According to PBEsol, a neutral Mg vacancy in Mg1 Ni4 Ti1 (space group No. 216) (supercell size: 24 atoms, reference: pure elements) has a formation energy of 2.18 eV.